Compound, Symmetry, Case, Method, Remark, Result
the reaction H2* + F* → HF* + H* on Ru(0001) precovered with 11.8 F per nm², -, 1.02 nm² cell, RPBE//rev-vdW-DF2, an adsorbed state may be short-lived, reverse activation barrier from the separately adsorbed products 2.13 eV
glassy Sc2O3, -, "one He atom, energetically preferred site in one glass model, centered 2.19 Å from the nearest atom of the unperturbed network, closest approach He–O at 2.31 Å, guest at rest", r2SCAN+rVV10, a learned potential made the glass, harmonic wavenumber of the guest with the glass held still (highest mode) 480 cm-1; harmonic wavenumber of the guest with the glass held still (2nd highest mode) 460 cm-1; harmonic wavenumber of the guest with the glass held still (3rd highest mode) 290 cm-1
isolated B adatom on the bare GaN(10-10) surface, -, -, rev-vdW-DF2, "the same calculation in r2SCAN+rVV10 missed its lab check on barriers; the adatom is metastable, as it's lower once it enters or rearranges the surface; it may sink or react before it hops", hopping diffusion barrier in the easiest direction 1.187 eV; hopping diffusion barrier in the second easiest direction 3.475 eV
orthorhombic magnesium zinc oxide MgZnO2, Pmc2_1, "boron interstitial (B_i), chemically ordered alloy", DD-RSH-CAM, a lower state may be missing; a further charge may be stable; this method missed its lab check, highest stable charge 3 e; lowest stable charge 0.00 e
gas-phase reaction CH2CCHNH2 → CH2CCH + NH2, -, -, RPBE//PBE0-D3(BJ), not checked against measurements, reaction enthalpy at 298 K 300.7 kJ/mol
periclase (MgO), -, "hydrogen–titanium defect pair (H_i–Ti_Mg), charge -1, C3v symmetry, atom: the defect's H, with 1 Ti, 3 Mg and 4 O as neighbours", r2SCAN, -, "single-atom (Einstein) wavenumber (stiffest axis, with all other atoms held) 1960 cm-1; single-atom (Einstein) wavenumber (middle axis, with all other atoms held) 1597 cm-1; single-atom (Einstein) wavenumber (softest axis, with all other atoms held) 1596 cm-1"
monoclinic ZrO2, P2_1/c, "titanium–nitrogen defect pair (Ti_Zr–N_O), q = +4, 3-coordinate O site, point group C1", PBEsol at r2SCAN's lattice, -, mean distance from N to 2 O neighbours (for the defect's N) 1.360 Å
bare hexagonal La2O3(0001), -, "etch step CHF3(g) → CHF2 (on 1 La and 1 O) + F (on 3 La), with the surface's La-O formed (CHF3 breaking its C-F bond), 1.20 nm² cell", HSE06-D3(BJ)//r2SCAN+rVV10, not checked against measurements; a lower path may exist, activation barrier (from the adsorbed state) 2.47 eV; transition-state energy (relative to the separated reactants) 2.12 eV; reverse barrier 4.07 eV; overall barrier (largest rise from any state to a later one) 2.47 eV
the aqueous oxidation of the Si-Ge bond of SiF3-Ge(GeH3)3 (a cluster model of SiGe) by peracetic acid, -, "3 further explicit waters, etchant at 1 mol/L, multistep oxidation", ωB97M-V/C-PCM//B3LYP-D4, this method missed its lab check, "Gibbs energy of the reactant complex relative to the separated reactants (25 °C) 32.0 kJ/mol; Gibbs energy of the first transition state relative to the separated reactants (Si-O forms and H transfer, 25 °C) 44.0 kJ/mol; Gibbs energy of the first intermediate relative to the separated reactants (adduct, 25 °C) 48.5 kJ/mol; Gibbs energy of the second transition state relative to the separated reactants (Si-O forms, 25 °C) 70.8 kJ/mol; Gibbs energy of the second intermediate relative to the separated reactants (adduct, 25 °C) 35.3 kJ/mol; Gibbs energy of the third transition state relative to the separated reactants (Ge-O forms, Si-Ge breaks and O-O breaks, 25 °C) 58.8 kJ/mol"
decomposition of adsorbed acetylacetonate into CH3C(O)CHC(CH2)O* and H* on Al-terminated NiAl(100), -, acac: acetylacetonate, harmonic transition-state theory on r2SCAN+rVV10//rev-vdW-DF2, the same calculation in rev-vdW-DF2 missed its lab check on barriers, "log10 of the forward rate constant in s⁻¹ (200 °C) 5.8; log10 of the forward rate constant in s⁻¹ (300 °C) 7.1; log10 of the forward rate constant in s⁻¹ (400 °C) 8.0; log10 of the backward rate constant in s⁻¹ (300 °C, per site at unit coverages) -2.3"
wurtzite AlN, P6_3mc, "scandium–oxygen defect pair (Sc_Al–O_N), Cs geometry, charge q = -1", PBEsol at r2SCAN's lattice, -, mean distance from O to 2 Al neighbours (for the defect's O) 1.784 Å
Si2Cl6 adsorbed on Si-terminated tetragonal MoSi2(112) precovered with 4.8 I per nm², -, 1.24 nm² cell, r2SCAN+rVV10//rev-vdW-DF2, the same calculation in rev-vdW-DF2 missed its lab check on clean surfaces, adsorption energy (negative if bound) -0.44 eV; change in adsorption energy from the clean surface (positive if weaker) 0.16 eV
pristine am-HfO2 surface, -, "surface O atom (bonded to H and 2 Hf; 0.5 Å below the adsorbate-free surface's top heavy atom) beside reacted HBr (split into Br (on Hf) and H (on O)), adsorbed at an areal density of 0.84/nm²", r2SCAN+rVV10, "one small patch, and a learned potential made the glass; other products may be lower", bond length O-H 0.96 Å; shortest bond length O-Hf 2.17 Å; longest bond length O-Hf 2.18 Å
bare β-Si3N4(0001), -, "Si atom (in C2H8NSi; bonded to 2 H and N, and to N of the surface) of reacted SiH3(NMe2) (split into C2H8NSi (on N and Si) and H (on Si)), coverage 0.67 per nm²", r2SCAN+rVV10, "the surface is metastable, as it has a lower form; other products may be lower", shortest bond length Si-H 1.47 Å; longest bond length Si-H 1.48 Å; bond length Si-N 1.84 Å; bond length Si-N (to the surface) 1.70 Å; height above the adsorbate-free surface's top heavy atom 1.2 Å
a-InGaO (In:Ga = 2:1), -, "O atom (bonded to 2 In and 1 Ga; 3.10 Å from the defect) at an O vacancy (charge +2; the missing O was bonded to 4 In; nearest metals In at 2.3 Å, In at 2.4 Å, In at 2.5 Å, In at 2.8 Å and In at 3.0 Å)", LAK on r2SCAN geometries, such values missed their lab check; a learned potential made the glass, quadrupole coupling C_Q of ¹⁷O 5.30 MHz
rearranged form of amorphous SiO2 with F, -, "one impact of a neutral 15 eV Ar atom, incident along the normal, aimed at a point 0.1 Å from the highest atom, which is F, on a line that passes 0.10 Å from F 0.8 Å above the top and 1.02 Å from Si 0.4 Å below the top, slab at 0 K", r2SCAN, "not checked against measurements; a longer run might end differently; one trajectory, not a mean; a learned potential made the glass", "lasting energy change (of the relaxed slab holding the Ar and whatever left it, at rest, over the untouched slab and the free projectile) 3.82 eV"
gaseous AuMe(PMe3), -, name: methyl(trimethylphosphine)gold, G0W0@ωB97X-D3(BJ)//ωB97X-D3(BJ), not checked against measurements, "binding energy of occupied level 13 (counted from the highest, with levels of like energy grouped) 20.3 eV; binding energy of occupied level 14 (counted from the highest, with levels of like energy grouped) 23.1 eV; binding energy of occupied level 15 (counted from the highest, with levels of like energy grouped) 25.0 eV"
"OH/H co-terminated Si(100)-(2×1), one of each per dimer, OH aligned on one side of the row", -, "recoil ejection of H from the surface, H knocked outward at 0° to the surface normal, starting 0.64 Å below the highest atom, 1 H-Si bond to the substrate, 1.18 nm² supercell at 0 K", r2SCAN, Bader's method divides the host's own bonds unreliably, mean Bader charge of the Si bonded to it (before the kick) 0.57 e
gaseous SiF4(PMe3), -, name: tetrafluoro(trimethylphosphine)silicon, G0W0@ωB97X-D3(BJ)//ωB97X-D3(BJ), not checked against measurements, "binding energy of occupied level 15 (counted from the highest, with levels of like energy grouped) 23.5 eV; binding energy of occupied level 16 (counted from the highest, with levels of like energy grouped) 25.4 eV; binding energy of occupied level 17 (counted from the highest, with levels of like energy grouped) 35.8 eV; binding energy of occupied level 18 (counted from the highest, with levels of like energy grouped) 36.6 eV; binding energy of occupied level 19 (counted from the highest, with levels of like energy grouped) 37.3 eV"
HfO2/SiO2 gate stack on Si(110), -, "interstitial H (charge -1; 0.6 Å into the amorphous SiO2 from the SiO2/HfO2 interface nearest the channel's lower face; nearest its centre are H at 0.0 Å, Hf at 2.0 Å and O at 2.2 Å) in a stack", PBEsol on HSE06 geometries, atoms' shifts narrowly missed their lab check; one small model of the interface, initial-state Hf 4f binding-energy shift caused by the defect (one atom 2.0 Å from the defect's centre) -0.43 eV; initial-state O 1s binding-energy shift caused by the defect (one atom 2.2 Å from the defect's centre) -0.06 eV; initial-state Hf 4f binding-energy shift caused by the defect (one atom 2.3 Å from the defect's centre) -0.22 eV; initial-state O 1s binding-energy shift caused by the defect (one atom 2.3 Å from the defect's centre) -0.75 eV; initial-state O 1s binding-energy shift caused by the defect (one atom 2.7 Å from the defect's centre) -0.33 eV; initial-state Si 2p binding-energy shift caused by the defect (one atom 2.8 Å from the defect's centre) -0.42 eV
Si(CH3)3 adsorbed on the Al/Cu-terminated (101) surface of θ-CuAl2, -, -, r2SCAN+rVV10//rev-vdW-DF2, the same calculation in rev-vdW-DF2 missed its lab check, "formation energy (against CH4(g), SiH4(g) and H2(g)) 0.21 eV"
lone rhenium atom on a free-standing one-layer 1H-MoSe2 membrane with one missing Se atom in the top face, -, -, r2SCAN+rVV10, this method missed its lab check; the top is a crossing of two electronic states, energy relative to the free atom (at the transition state for passing through) -1.21 eV; energy relative to bulk Re (at the transition state for passing through) 6.75 eV; energy relative to an adatom on the pristine sheet (at the transition state for passing through) 0.10 eV
2H-phase MoSe2 (P63/mmc) with 2.08% Te-for-Se substitution (dopant concentration 6.7×10²⁰ cm⁻³), -, "bulk layered host at its undoped r2SCAN+rVV10 lattice constants, regularly spaced neutral dopants, without spin-orbit effects", r2SCAN on r2SCAN+rVV10 geometries, not checked against measurements, number of free carriers per dopant in the host's bands 0.00
saddle point for the gas-phase MoOF4 + BCl3 → MoOClF3 + BCl2F ligand-exchange reaction, -, step 1 of the 2-step singlet mechanism, ωB97X-D3(BJ), -, magnitude of the imaginary frequency 172 cm-1; total Hirshfeld charge on the first reactant's atoms 0.10 e